Calculated properties

LC-ωPBE-D3(BJ)/SMD//B3LYP-D4 gives the two-HF pathway for Si–N cleavage in the Si(CH3)(NH2)2-NHSiH3 model of SiCN in aqueous solution (3 further explicit waters, etchant at 1 mol/L, its parts already together, associative path) (remark: this method missed its lab check) a free energy ΔG of the fourth reaction intermediate referenced to infinitely separated reactants (adduct, 25 °C) of -55.7 kJ/mol, a ΔG(TS5) vs. separated reactants (H transfer, 25 °C) of -44.2 kJ/mol, a G(fifth intermediate, adduct) − G(separated reactants) at 25 °C of -43.4 kJ/mol, a G(TS6, Si-N breaking) − G(separated reactants) at 25 °C of -36.4 kJ/mol and a free energy of the product complex with respect to the isolated reactants at 25 °C of -103.9 kJ/mol.
DFT (r2SCAN) gives C on O's site next to Y on Zr's site in HfZrO4 [Pc] (polar orthorhombic phase, Hf and Zr in alternate (001) planes, charge +1, at a 3-fold site of O, C1 symmetry, local vibrational mode: the only one) (remark: its lab check passed, but had no case like this) a harmonic frequency of 915 cm⁻¹ and a vibrational frequency in the harmonic approximation with the defect's C labelled as ¹³C rather than ¹²C of 889 cm⁻¹.
DFT (r2SCAN) gives SiGe (F-43m) with Cd on 3.12% of the Ge sites (7.3×10²⁰ cm⁻³) (ordered alloy, periodic array of neutral dopants, at the undoped r2SCAN lattice, no spin-orbit coupling) (remark: not checked against measurements) a doping-induced valence band edge shift (aligned at the host cores) of 0.347 eV, an unfolded spectral weight of the valence band maximum of 72 %, a fraction of the valence band edge state on cadmium of 10 %, a CBM energy of the doped crystal relative to the pristine CBM, after alignment at the host cores of 0.082 eV, an unfolded weight at the conduction band edge Ec of 97 % and a Cd contribution to the conduction band minimum of 1.0 %.
RPBE//r2SCAN+rVV10 gives the etch step (*N)2(*NH)Si(OH) + HF(g) + HF(g) → (*N)(*NH)SiF(OH) + *NH + HF(g) (HF breaking the Si-N back bond (to *N), with a second HF as the proton's relay) on β-Si3N4(0001) with 6.0 × 10¹⁴ OH/cm² and 6.0 × 10¹⁴ NH/cm² (1.50 nm² cell) (remark: not checked against measurements; a better way to the gas may need less; the surface is metastable, as it has a lower form) a desorption energy of the gas-phase product of 0.28 eV.
r2SCAN ΔSCF on r2SCAN+rVV10 geometries gives a C atom (in CHF2; bonded to H and 2 F, and to N of the surface) of reacted CF2 (turned into CHF2 (with H from the slab, on N)) on Si(100)-(2×1) slab with one NH2 at the same end of every dimer in a row and one H at the opposite end (coverage 0.85 per nm²) (remark: not checked against measurements; other products may be lower) a C 1s XPS shift due to initial-state effects, relative to C with 2 bonded F neighbors in CF2 vapor of -0.67 eV.
r2SCAN-D4/SMD//B3LYP-D4 gives the wet chemical oxidation of the Ge-Si bond in SiGe (cluster model Ge(OH)F2-SiH3) by aqueous H2O2 (3 further explicit waters, etchant at 1 mol/L, multistep oxidation) (remark: this method missed its lab check) a Gibbs free energy of the reactant complex relative to the separated reactants at 25 °C of 13.6 kJ/mol, a Gibbs energy of the first intermediate relative to the separated reactants (with the bond broken and nothing in its place, 25 °C) of -29.1 kJ/mol, a Gibbs free energy of the second intermediate (bond cleaved, nothing in its place) relative to the separated reactants at 25 °C of -36.2 kJ/mol, a Gibbs energy of the third transition state relative to the separated reactants (Si-O forms, Si-O breaks and 2 H transfers, 25 °C) of 14.3 kJ/mol, a free energy of the third intermediate referenced to infinitely separated reactants (bond cleaved, no new group in its place) at 25 °C of -36.1 kJ/mol and a ΔG(TS4) vs. separated reactants (2 H transfers, 25 °C) of -38.2 kJ/mol.
HSE06 on r2SCAN+rVV10 geometries predicts that AlN:Fe (16.7 cat%), layered hexagonal structure with the layers fixed flat (stress-free, one quasi-random Al40Fe8N48 cell) (remark: this method missed its lab check; an electronic state is unsure) has a theoretical band gap Eg (counting any defect levels) of 0.67 eV.
DFT (r2SCAN) predicts that Zn-doped BAs (F-43m, 6.25% of B sites substituted, 2.3×10²¹ cm⁻³) (periodic array of neutral dopants, at the undoped r2SCAN lattice) (remark: not checked against measurements) has a spin-orbit-induced change in the band-filling energy Ev − EF of the undoped host at equivalent rigid-band hole doping of 0.065 eV.
DFT (r2SCAN) gives fluorine volume diffusion in crystalline fcc rhodium (remark: this method missed its lab check) an energy penalty for substitutional occupancy by F relative to its most stable state there of 0.00 eV, an energy of the F–vacancy pair on the Rh lattice sites above the F ground-state configuration there of 0.72 eV and an energy of interstitial F above the most favourable F configuration there of 1.42 eV.
LAK on r2SCAN geometries predicts that an O atom (bonded to 1 In and 3 Zn; 2.82 Å from the defect) at interstitial H (charge -1; as H on metal; nearest metals Zn at 1.6 Å, Zn at 1.9 Å, In at 2.0 Å, Zn at 2.2 Å and In at 3.4 Å) in amorphous multicomponent oxide with In, Ga and Zn cations in a mole ratio of 5:1:6 (remark: such values missed their lab check; a learned potential made the glass; usually not the lowest form at this charge) has a C_Q(¹⁷O) of -1.25 MHz.
harmonic transition-state theory on optB88-vdW//rev-vdW-DF2 gives SiH2I2* → SiHI2* + H*, Ni/Si-terminated NiSi(111), 1.3 iPr-amd nm⁻² precoverage (1.54 nm² cell, iPr-amd: N,N'-diisopropylacetamidinate) (remark: the same calculation in rev-vdW-DF2 missed its lab check on clean surfaces' barriers) a log10 of the reverse rate constant in s⁻¹ at 300 °C, per site at unit coverages of 1.1.
r2SCAN+rVV10 gives anatase TiO2(101), fluorinated (5.2 terminal + 5.2 bridging F nm⁻²), with 2.6 O nm⁻² each exchanged for 2 F (1.16 nm² cell) (remark: a rebuilt layer, which a real surface needn't reach; from a provisional projection) a mean ICOHP of the intact back bonds to F before the modification (lifted surface Ti bonded to 3 F of the added atoms) of -3.33 eV and a mean ICOHP of the intact back bonds to F after the modification (lifted surface Ti bonded to 3 F of the added atoms) of -1.93 eV.